First-principles data

optB86b-vdW on r2SCAN geometries run on hexagonal zirconium diboride in No. 191, Ge_i diffusion (remark: not checked against measurements; may not be converged with the cell's size) finished: solution energy at the highest saddle point, relative to bulk Ge = 13.13 eV
PBEsol on r2SCAN geometries run on cubic niobium in No. 229, Rh_i diffusion (remark: not checked against measurements) finished: solution energy at the highest saddle point, relative to bulk Rh = 2.44 eV
r2SCAN run on TiB2 in P6/mmm, Pt migration by the interstitial mechanism (remark: not checked against measurements; may not be converged with the cell's size) finished: solution energy at the highest saddle point, relative to bulk Pt = 12.05 eV
r2SCAN run on hexagonal zirconium in No. 194, Li_i diffusion (remark: not checked against measurements) finished: solution energy at the highest saddle point, relative to bulk Li = 2.55 eV